First-principles data

HSE06 hybrid DFT predicts that Ba3GeO5 (space group P-43m) has a calculated VBM–CBM gap of 3.88 eV.

SevenNet-0 (machine-learned potential) predicts that HfGeN2O (space group No. 107) has an elastic constant C44 of 20.54 GPa and a Poisson's ratio (Hill) of 0.372.

rVV10 gives AgAuS2 (space group No. 12) (uniaxial strain ε = +1% along [100]) a D(E) averaged from about 0.2 eV below to about 0.2 eV above EF of 0.102 states/eV per atom, a total energy per atom referenced to zero strain of 0.127 meV/atom and an applied uniaxial stress (σ > 0 for tension) of 0.207 GPa.

HSE06 hybrid DFT predicts that PdPtGeSi (space group No. 26) (in the unit cell of CoPtGeSi) has a calculated VBM–CBM gap of 0.00 eV.

HSE06 hybrid DFT predicts that CsHHfF6 (space group No. 1) (in the unit cell of TlHHfF6) has a calculated VBM–CBM gap of 9.14 eV.

PBEsol+DMFT predicts that Co3Si (space group Pm-3m) has a largest screened d-shell local moment in the paramagnetic phase of 0.468 μ_B, a largest instantaneous d-shell magnetic moment of 1.495 μ_B and a mass enhancement m*/m of 1.816.

r2SCAN+SOC predicts that WAu (space group No. 67) has a formation energy from the elements of 0.26 eV atom⁻¹.

vdW-DF2 gives Hg2SbPO4I2 (space group No. 6) a formation energy from the elements of -0.93 eV atom⁻¹.

r2SCAN meta-GGA predicts that RhPt (space group No. 123) has a lowest zone-center optical phonon frequency (negative if imaginary) of 160.1 cm-1.

DFT (PBEsol) gives Cd2GeSe4 (space group No. 121) a formation energy from the elements of -0.42 eV atom⁻¹.

r2SCAN meta-GGA predicts that Co2RuSi2 (space group No. 139) (biaxially strained by +1% in the (001) plane) has a D(E) averaged from about 0.2 eV below to about 0.2 eV above EF of 1.143 states/eV per atom, a total energy per atom referenced to zero strain of 1.618 meV/atom and an average in-plane stress (σxx + σyy)/2 (tensile > 0) of 2.273 GPa.

DFT (PBEsol) gives Ga3BP4 (space group No. 38) a lowest zone-center optical phonon frequency (negative if imaginary) of 75.43 cm-1.

optB88-vdW gives Sc2Co (space group No. 140) a calculated VBM–CBM gap of 0.00 eV.

HSE03 gives SmNi2P2 (space group Fmmm) (+1% biaxial strain in the (001) plane) a calculated VBM–CBM gap of 0.00 eV.

r2SCAN meta-GGA predicts that Ge2N2S (space group No. 139) has a crystal density of 4.365 g/cm3, an average nearest-neighbor distance ⟨dNN⟩ of 2.014 Å, a lattice parameter a of 3.677 Å, a unit-cell edge length c of 11.56 Å and a mean distance between the germanium site and the 5 closest atoms of 2.014 Å.

DFT (PBEsol) gives Hf4ZnN2S (space group No. 187) an elastic constant C33 of 282.1 GPa, an elastic constant C44 of 127.7 GPa, a Poisson's ratio (Hill) of 0.252, a polycrystalline longitudinal elastic wave velocity vl of 5.123 km/s, a polycrystalline shear wave velocity of 2.949 km/s and a Debye temperature ΘD from the average sound velocity of 399.0 K.

DFT (PBEsol) gives Na8Se3O (space group Pm-3m) an ε(0) of 9.9.

SG4 predicts that AlB3P3As (space group No. 6) has a B0 of 132 GPa.

OFR2 gives Nb5AlC2 (space group No. 187) a D(E) averaged from about 0.2 eV below to about 0.2 eV above EF of 0.605 states/eV per atom.

HSE06 hybrid DFT gives Ge4TeSSe6 (space group No. 156) a calculated VBM–CBM gap of 0.00 eV.

AM05 predicts that VRh2Ni (space group No. 123) has a D(E) averaged from about 0.2 eV below to about 0.2 eV above EF of 0.979 states/eV per atom and an avg. Fermi velocity vF of 2.653 10⁵ m/s.

r2SCAN meta-GGA gives RuSn2 (space group No. 140) a 300 K lattice-scattering resistivity in the basal plane of 18.23 μΩ cm, a phonon-limited resistivity along the c axis at 300 K of 34.75 μΩ cm, a λ of 0.576 and an electronic MFP λe (T = 300 K) of 5.614 nm.

SCAN gives Cd5ZnS4Se2 (space group Pmm2) a calculated VBM–CBM gap of 1.26 eV.

r2SCAN meta-GGA gives Mg4ZnSe5 (space group R3m) (at 6 GPa) (remark: without LO-TO splitting) a highest-frequency Γ mode without LO–TO splitting of 373 cm-1.

DFT (PBEsol) gives Ag2InAlS2Se2 (space group No. 5) a formation energy from the elements of -0.53 eV atom⁻¹.

optB88-vdW predicts that RuMo3C2N2 (space group No. 164) has a D(E) averaged from about 0.2 eV below to about 0.2 eV above EF of 0.385 states/eV per atom.

revTPSS gives orthorhombic KNbO3 (biaxially strained by +2.4% in the (001) plane) a calculated direct band gap of 2.909 eV.

r2SCAN-L gives CdZn3Se3Te (space group Pmm2) (-1.2% uniaxial strain along [010]) a total energy per atom referenced to zero strain of 0.930 meV/atom and an applied uniaxial stress (σ > 0 for tension) of -0.761 GPa.

r2SCAN+D3(BJ) predicts that wurtzite BP (uniaxial strain ε = -3.6% along [0001]) has a lowest zone-center optical phonon frequency (negative if imaginary) of 210.7 cm-1, a mean electronic dielectric constant ε∞ of 8.665, a zero-frequency electronic refractive index (directional average) of 2.944 and an extraordinary minus ordinary refractive index of 0.027. In experiments on unstrained BP (F-43m), the electronic permittivity is 7.8 (300 K) and the refractive index is 3.251 (at 500 nm, 298 K).

HSE06 hybrid DFT predicts that MgTiF6 (space group C2/m) has a calculated direct band gap of 6.894 eV.

DFT (PBEsol) gives PbS2 (space group No. 140) a V/N of 22.9 Å³ per atom.

PET-OMAD-S (machine-learned potential) predicts that In4P2AsSb (space group No. 156) has a formation energy from the elements of -0.13 eV atom⁻¹.